Calculated properties

* Al1 B1 Ga1 In1 Sb4 in #8, (010) surface plane, film thickness 8.5 Å: GGA-PBE conduction band minimum below the vacuum level 4.00 eV
* Al1 As1 P1 Tl1 in #6, (010) surface plane, film thickness 14.6 Å: DFT-LDA (remark: doubtful: it includes the strain energy of another functional's geometry) surface energy per unit area 0.60 J/m^2
* Ge1 Pb1 Si8 Sn2 in #8: GGA-PBE (remark: doubtful: it includes the strain energy of another functional's geometry) ΔHf 0.20 eV atom⁻¹
* TiCu2Al in P4mm, (110) surface, 8.3 Å film: EAM (force field) surface energy per unit area 1.30 J/m^2
* Bi3SbS3Te3 in Pm, sheet, 2 layers: HSE06@PBE (remark: doubtful) conduction band minimum below the vacuum level 4.84 eV
* Au2 O3 in #43, (010) surface plane, film thickness 9.6 Å: GGA-PBEsol calculated bandgap 0.22 eV
* Br6 Cr1 Fe1 in #146: DFT-LDA (remark: not the ground state) largest on-site spin moment 3.709 μ_B
* HfS2, Sb substituting for S in a sheet, 4.17% Sb: HSE (remark: doubtful) net magnetic moment of the simulation cell (spin only) 1 μ_B
* ordered Ta₀.₅Nb₀.₅Se₄ in #89: PET-OMat-S (machine-learned potential) volume per atom 22.9 Å³ per atom
* C1 N1 Ta1 Ti1 in #160, Bi at the Ti position, 1 of 13 replaced: r²SCAN+D3(BJ) density of states within about 0.4 eV of the Fermi energy 0.309 states/eV per atom
* YOCl in P4/nmm, (101) surface, 13.2 Å film: HSE06@PBE IP 7.32 eV
* O6 Sr2 Ti1 Zr1 in #123: r²SCAN0 calculated bandgap 5.02 eV